Crystal, Symmetry, Case, Method, Remark, Result
trigonal intermetallic Au₃Ag₃In₂, P3m1, -, WC, doubtful, N(E) within ~0.2 eV of E_F 0.330 states/eV per atom
RuIr5, Cmmm, "neutral Ru vacancy, 36-atom cell, Ru-rich", r2SCAN+SOC, doubtful: it includes the strain energy of another functional's geometry, energy of formation 2.11 eV
tetragonal KBH₄, -, "(001)-oriented surface, 16.3 Å thick layer", HISS, -, calculated E_g (direct) 7.517 eV
shandite Co3Sn2Se2, R-3m, -, r2SCAN+rVV10, -, N(E) within ~0.4 eV of E_F 0.402 states/eV per atom; DOS spin polarization near E_F -36.90 %; maximum local spin moment 1.441 Bohr magnetons